Simulation summary

Task: estimate the r²SCAN on HSE06 geometries result for the $\mathrm{H_{i}}$–$\mathrm{Be_{Al}}$ pair in AlN (charge -1, spin 1/2, about Cs symmetry, nucleus: Al with 4 N at 1.87 to 1.90 Å, 4.0 Å from the atom with the most spin) (remark: this charge is never the stable one; the isotropic part lacks core polarization).
Answer: isotropic hyperfine parameter a for ²⁷Al 25.5 MHz and b(²⁷Al) = (A$_∥$ − A$_{iso}$)/2 2.39 MHz

Q: What does r²SCAN on HSE06 geometries give for the point defect $\mathrm{Pb_{Al}}$ in α-Al$_2$O$_3$ in R-3c (charge 0, spin 1/2, about C3 symmetry, nucleus: Al with 6 O at 1.82 to 1.99 Å, 2.95 Å from the atom with the most spin, mean of 3 alike) (remark: the isotropic part lacks core polarization)?
A: The isotropic hyperfine parameter a for ²⁷Al is -4.46 MHz and the b(²⁷Al) = (A$_∥$ − A$_{iso}$)/2 is 0.33 MHz.